According to HSE06-D3(BJ)//r2SCAN+rVV10 with a CCSD(T) cluster correction, the etch step (*N)2(*NH)SiCl + HF(g) → (*N)2(*NH)SiF + HCl(g) (HF replacing Cl) on β-Si3N4(0001) with 6.0 NH2 and 6.0 NH per nm² (1.50 nm² cell) (remark: not checked against measurements) has an adsorption energy before reaction (negative if bound) of -0.42 eV, a reaction energy (from the separated reactants to the separated products) of -0.53 eV, a reaction energy (from the separated reactants to the adsorbed products, before desorption) of -0.89 eV and a desorption energy of the gaseous product of 0.36 eV.
At the HSE06 level, substitutional Si on the Ga site in freestanding GaS monolayer (remark: such sites, shapes and spins missed their lab check) shows a net spin moment (charge -1) of 0.0 μB, a distance from the Si atom to its nearest neighbour, S (charge -1) of 2.22 Å and a Bader charge of the Si atom (charge -1) of 0.83 e.
According to PBEsol on r2SCAN geometries, cobalt impurity atoms dissolved in ditantalum carbide (Ta₂C) in P3̄m1 (element-rich limits at μi = μi(pure element) or where a vacancy formation energy reaches zero, other compounds neglected) (remark: not checked against measurements) has an equilibrium activation energy of diffusion as an interstitial, from its most stable site (Ta-rich) of 3.74 eV and an equilibrium activation energy of diffusion as an interstitial, from its most stable site (C-rich) of 4.74 eV.
According to r2SCAN, an In atom (with a share of the trapped electrons; neighbours O at 2.07, 2.21, 2.29 and 2.32 Å; nearest metal Zn at 2.80 Å; 1.55 Å from the defect) at an O vacancy (charge 0; the missing O was bonded to 2 In and 2 Zn; nearest metals In at 1.6 Å, In at 1.9 Å, Zn at 2.4 Å, Zn at 3.1 Å and Ga at 3.6 Å) in reduced-density amorphous InGaZnO₄ (ρ = 5.53 g cm⁻³) (remark: not checked against measurements; a learned potential made the glass; with the core hole its sign may differ) has an initial-state In 1s binding-energy shift (relative to its element's mean in the defect-free film) of 0.28 eV and an initial-state In 1s binding-energy shift (relative to the same atom without the defect) of 0.27 eV.
At the RPBE-D3//r2SCAN+rVV10 level, HI adsorbate on the (0001) surface of α-quartz SiO₂ with a geminal silanol coverage of 9.7 per nm² (adsorbed without dissociation, 0.70/nm²) (remark: the same calculation in r2SCAN+rVV10 missed its lab check) shows an adsorption energy (negative if bound) of -0.21 eV.
At the LDA level, few-layer MoS₂ (N = 3) in the AbA BaB AbA configuration (stacking sequence read from the bottom up, capital letters denote anions) (remark: not checked against measurements) shows a mean electrostatic potential at layer 2's atoms minus layer 1's (from the bottom) of 12.9 mV and a mean electrostatic potential at layer 3's atoms minus layer 2's (from the bottom) of -12.9 mV.
At the rev-vdW-DF2 level, the surface reaction Al(CH₃)Cl_ads → Al(CH₃)_ads + Cl_ads on RhAl(110), Al/Rh termination shows a Al-Cl distance in the transition state (breaking bond) of 2.71 Å, a magnitude of the transition state's imaginary frequency (rigid slab) of 74 cm-1, a net Bader charge on the adsorbate in the transition state of 0.40 e and a zero-point correction to the forward barrier of -0.01 eV.
At the transition-state theory on CCSD(T)//PBE0-D3(BJ) level, the gas-phase reaction Si2Cl6 + NH3 → Si(SiCl3)Cl2(NH2) + HCl (remark: not checked against measurements; the barrier from the reactants' complex may be much higher) shows a log10 of the rate per molecule in s⁻¹ under 100 Pa of the co-reactant (200 °C) of -2.9, a log10 of the rate per molecule in s⁻¹ under 100 Pa of the co-reactant (300 °C) of -1.9 and a log10 of the rate per molecule in s⁻¹ under 100 Pa of the co-reactant (400 °C) of -1.2.
At the r2SCAN level, a Zn atom (bonded to 4 O; 3.88 Å from the defect) at interstitial H (charge -1; as a hydroxyl; nearest metals Zn at 2.4 Å, Zn at 2.5 Å, Zn at 2.5 Å, Ga at 2.7 Å and In at 2.8 Å) in amorphous InGaZnO_x (In/Ga/Zn molar ratio 5/1/6) (remark: not checked against measurements; a learned potential made the glass; it may ionize in a larger cell; metals trap two of the electrons, and in HSE06 such forms are almost never as stable as charge +1; includes a lasting rearrangement of the glass; without the cell's charged background, about 0.2 eV higher per unit of positive charge; with the core hole its sign may differ) shows an initial-state Zn 1s binding-energy shift (relative to its element's mean in the defect-free film) of 0.16 eV and an initial-state Zn 1s binding-energy shift (relative to the same atom without the defect) of -0.08 eV.
According to harmonic transition-state theory on rev-vdW-DF2, the reaction Mo(C6H6)2* + O* → Mo(cyclo[CCHCHCHCHCH])(C6H6)* + OH* on Mo(321) (remark: this method missed its lab check on barriers) has a log10 of the forward rate constant in s⁻¹ (200 °C, per site at unit coverages) of -4.6, a log10 of the forward rate constant in s⁻¹ (300 °C, per site at unit coverages) of -1.7, a log10 of the forward rate constant in s⁻¹ (400 °C, per site at unit coverages) of 0.3 and a log10 of the backward rate constant in s⁻¹ (300 °C, per site at unit coverages) of -5.5.
At the r2SCAN ΔSCF on r2SCAN+rVV10 geometries level, a surface Hf atom (bonded to 4 F and 4 O; 2.3 Å below the adsorbate-free surface's top heavy atom) beside intact adsorbed iPrOH on monoclinic HfO₂ (1̄11) surface after fluorination (18.3 × 10¹⁴ F atoms/cm²) (surface concentration Γ = 0.76 nm⁻²) (remark: its lab check passed, but had no case like this; the surface is metastable, as it has a lower form; a bond of the surface opens; less sure for a transition metal in a compound) shows a core-level Hf 4f7/2 binding-energy shift (relative to the substrate's own line) of 1.04 eV, an initial-state part of the Hf 4f7/2 shift (relative to the substrate's own line) of 0.74 eV and a final-state (screening) part of the Hf 4f7/2 shift (relative to the substrate's own line) of 0.30 eV.
According to LDA on r2SCAN+rVV10 geometries, a T-phase (P4mm) BaTiO₃ (001) layer between two grounded Pd (001) contacts (17 cation planes thick, ending in TiO2, fcc Pd strained to fit the film, abrupt single-domain model) (remark: the same calculation in HSE06 missed its lab check; carriers spilled into the film in r2SCAN+rVV10, so barriers and fields reflect a pinned band edge, not the interface) has an electron barrier (interface that the polarization points away from) of 0.27 eV, an electron barrier (interface that the polarization points toward) of -0.26 eV, a hole barrier (interface that the polarization points away from) of 1.49 eV and a hole barrier (interface that the polarization points toward) of 2.02 eV.
According to LAK on r2SCAN geometries, an O atom (bonded to 3 Ga at 1.87 to 1.99 Å) in amorphous form of Ga₂O₃ (pristine, quenched model 3) (remark: such values missed their lab check; a learned potential made the glass) has a quadrupole coupling C_Q of ¹⁷O of 4.30 MHz.
At the B3LYP-D4/C-PCM level, the aqueous-phase scission of the Si-O linkage by H₃PO₄ in the Si(CH₃)₃-OSiH₃ cluster representing a low-κ SiCOH dielectric (adduct-free direct pathway, 1 M etchant, 3 added explicit waters) (remark: this method missed its lab check) shows a Gibbs energy rise at 25 °C (between the two points that set ωB97M-V's barrier) of 109.5 kJ/mol.
According to RPBE + transition-state theory with r2SCAN vibrations, CaSi2 in R-3m (stoichiometric crystal) (remark: the same calculation in r2SCAN missed its lab check on diffusion in compounds; a lower path may exist) has a Arrhenius activation energy at 300 °C of the net-transport (not tracer) diffusivity of Si (along c) of 4.47 eV, a log10 of the net-transport (not tracer) diffusivity of Si in cm²/s at 100 °C (along c) of -57.9, a log10 of the net-transport (not tracer) diffusivity of Si in cm²/s at 300 °C (along c) of -36.8 and a log10 of the net-transport (not tracer) diffusivity of Si in cm²/s at 400 °C (along c) of -31.0.
At the RPBE//rev-vdW-DF2 level, the dissociation step HCl(a) → Cl(a) + H(a) on the C49-TiSi₂(021) slab terminated by Si (bulk cell a < c < b) shows an activation barrier from the adsorbed reactant of 0.18 eV and an energy of the transition state relative to the gas-phase reactant of 0.17 eV.